First-principles data

| Compound | Symmetry | Theory | Computed lowest direct bandgap [eV] | Z factor at the valence band edge | Spectral weight of the quasiparticle peak at the CBM | Computed SOC-corrected band gap [eV] | Computed SOC-corrected minimum direct gap [eV] |
|---|---|---|---|---|---|---|---|
| double perovskite Ca3TeO6 | - | GW (G0W0 from r2SCAN) | 6.64 | 0.78 | 0.83 | 6.34 | 6.64 |
| ordered W0.25Mo0.75Se0.5S1.5 | P-6m2 | GW (G0W0 from r2SCAN) | 1.33 | 0.75 | 0.73 | 1.23 | 1.23 |